compound; space group; theory; net spin moment [μB per atom]
YAgSe2; R-3m; hybrid DFT (HSE06); 0.0